Simulation summary

Task: estimate the GGA-PBEsol result for the lead hafnium zirconium oxide Pb<sub>2</sub>HfZrO<sub>6</sub> [P4mm] ((2+2) SL).
Answer: effective mass of electrons 0.32 m₀

Task: estimate the GGA-PBEsol result for the aluminum gallium phosphide AlGaP<sub>2</sub> [P-4m2] ((2+2) SL) (remark: doubtful).
Answer: effective mass of electrons 0.34 m₀